Sn4Ge2Se3Te3 in P3m1 by DFT (PBE) (remark: doubtful: it includes the strain energy of another functional's geometry) → E_f -0.27 eV atom⁻¹
SbNbAs₂F₂ in P-6m2 by PBE+D3(BJ) → E_f -0.80 eV atom⁻¹
Ga₂InN₂As in P3m1 by PET-OMat-S (machine-learned potential) → E_f -0.09 eV atom⁻¹
ZrGeO₄ in Pmc2₁ by DFT (PBE) → E_f -2.37 eV atom⁻¹
Al₂YTiO₆ in P-3m1 by DFT (PBE) → E_f -3.02 eV atom⁻¹
Ge₂C₃ in R-3m by rev-vdW-DF2 (remark: doubtful: it includes the strain energy of another functional's geometry) → E_f 0.71 eV atom⁻¹
Cu₃Pd₃Si₂ in Pmmm by DFT (PBEsol) → E_f -0.32 eV atom⁻¹
PtSn4 in Ccce by DFT (PBEsol) → E_f -0.35 eV atom⁻¹
Fe₂TiHfH₂ in Amm2 by MACE-MPA-0 (machine-learned potential) → E_f -0.28 eV atom⁻¹
ZnSiO₃ in Ibam, started as C2/c by DFT (PBE) → E_f -2.22 eV atom⁻¹; vs measured: ZnSiO3 (orthorhombic, Pbca): formation enthalpy -1232 kJ/mol
TaHf₂TiSi₄ in Pmmm by DFT (PBEsol) → E_f -0.48 eV atom⁻¹
MoMn₆Ca₄O₁₆ in Fmm2 by PBE+U → E_f -2.35 eV atom⁻¹